Computed values

When a neutral Zn-on-Te antisite (next to 3 Cd and 1 Zn) in Cd4Zn4S5Te3 (P3m1) (48-atom cell, from the pure elements) is calculated with r²SCAN+SOC (remark: doubtful: it includes the strain energy of another functional's geometry), the ΔEf is 2.20 eV.
We ran PBEsol+SOC on Cr_Ta in orthorhombic Ta2O5 (tantalum oxide) (Pmmn) (25% Cr) and found that its total spin magnetic moment of the cell is 1 μB, its maximum local spin moment is 0.971 μB and its magnitude of the largest atomic orbital magnetic moment is 0.014 μB.